Computed values

Compound	Case	Method	Average Fe–Cl bond length [Å]	Number of H-bonds donated to outer-shell waters	no. of H-bonds accepted from outer H₂O
[FeCl$_4$]⁻(aq)	tetrahedral, sextet	B3LYP-D4/C-PCM with 12 explicit outer waters	2.231	0.00	4